Computed values

Pb₄GeSe₅ (I4) by PBEsol → bulk modulus 50 GPa
GaAl₇P₈ (P3m1), neutral antisite Al on the P sublattice (site 3 of 8), 48-site supercell by r²SCAN → average nearest-neighbor outward relaxation at the defect site 0.188 Å, maximum host-atom displacement Δr_max 0.204 Å
MgCu₂SiSe₄ (Pmn2₁), C-for-Se substitution (site 3 of 3), 1 of 16 replaced by MACE-MPA-0+D3(BJ) (machine-learned potential) → ΔE_sub 2.77 eV
CsNaPo (P4/nmm), (100) surface, film 5.4 angstroms in thickness by HSE06 → electron affinity (EA) 1.36 eV
Au₅Zn₂Ga₂ (C2/m) by PBEsol → min. optical phonon freq. at Γ (imag. as negative) 34.66 cm⁻¹
ZrTi₂Co₂Si₃ (Cmcm) by MACE-MPA-0 (machine-learned potential) → formation enthalpy -0.81 eV per atom
NiS₂, Ir-for-Ni substitution in a sheet, 1 of 8 replaced by LDA → WF 5.52 eV
Zr₄ZnGa (I422), neutral antisite Ga on the Zr sublattice, 24-atom simulation cell, with respect to the elemental phases by r2SCAN+rVV10+SOC (remark: doubtful: it includes the strain energy of another functional's geometry) → energy of formation 0.50 eV
Nb₃SnC (Cmcm) by vdW-DF → calculated electronic band gap 0.00 eV
CuAg3Sb4S8 (Pm) by LDA → conduction-band effective mass 0.35 mₑ
Pd₃Te₂ (Cmcm), (110) surface, film 3.7 angstroms in thickness by LDA (remark: doubtful: it includes the strain energy of another functional's geometry) → surface energy per unit area 1.06 J m-2
Hf₄Zr₃TiO₄ (Cm) by PBEsol → average volume per atom 14.9 Å^3/atom
SnCoGe (F-43m) by PBEsol → DOS near E_F (about ±0.4 eV) 0.590 states/eV per atom
Rb₂SrCaAs₂ (P4̄m2), neutral Ca vacancy, 24-site supercell by PBEsol → total spin magnetic moment of the cell 1.994 μB, max. atomic spin moment m_s 0.136 μB
Mg₄PdBi, slab cut parallel to the (001) plane, ~10 Å thick, indexed on the ordered crystal's axes, outermost Mg replaced by In by r²SCAN → WF 3.85 eV
AgAl₃ (Pmmn) by PET-MAD-S 1.6 (machine-learned potential) → average volume per atom 16.2 Å^3/atom
SrIn₄Ga₃ (P4/mmm), neutral antisite In on the Ga sublattice (8-fold site), 32-site supercell by r²SCAN → average nearest-neighbor outward relaxation at the defect site 0.088 Å, maximum host-atom displacement Δr_max 0.089 Å
FePt₅Zn₄ (P4/mmm) by SevenNet-l3i5 (machine-learned potential) → average volume per atom 14.2 Å^3/atom
K₂CdCl₄ (C2/m), (100) surface, film 5.7 angstroms in thickness by LDA → calculated direct band gap 3.598 eV
Pt₅Cu (Cmmm), (010) surface, film 5.8 angstroms in thickness by r²SCAN → WF 5.75 eV
Hf₇Nb₁₂Mo₂W₇C₂₁ (P1), closely spaced impurity pair by PBEsol (remark: doubtful: the cells may differ in a second way, such as a distortion that only some of them made, so their differences needn't come from the stated change) → E_int of the pair (< 0 for attraction) 0.002 eV
Ti₉GeTe₁₇ (R3m) by r²SCAN → DOS near E_F (about ±0.4 eV) 0.438 states/eV per atom
BaMnPtO₆ (P312), (112̄0) surface, film 7.7 angstroms in thickness by PBEsol+SOC → calculated electronic band gap 0.00 eV
Pt4Au (C2/m) by EAM (force field) → VRH shear modulus G 44.17 GPa, VRH-averaged elastic modulus E 124.6 GPa, Poisson's ratio (Voigt–Reuss–Hill average) 0.410, longitudinal sound velocity v_l (polycrystalline) 3.721 km s⁻¹, transverse elastic wave velocity in the polycrystal 1.453 km s⁻¹, θ_D from the mean sound velocity 196.6 K